According to GGA-PBEsol, monolayer SnTe in the SnS structure (at +2% strain along the armchair axis with the other axis held, relaxed from a polar start) (remark: not checked against measurements) has a normal component of the 2D stress tensor along armchair (tension-positive convention) of 0.77 N/m and a σ_2D along the zigzag direction (tensile > 0) of 0.45 N/m.
According to r2SCAN+rVV10, monolayer GeS in the SnS structure (at +2% biaxial strain, relaxed from a polar start) (remark: not checked against measurements) has a normal component of the 2D stress tensor along armchair (tension-positive convention) of 0.67 N/m and a σ_2D along the zigzag direction (tensile > 0) of 1.31 N/m.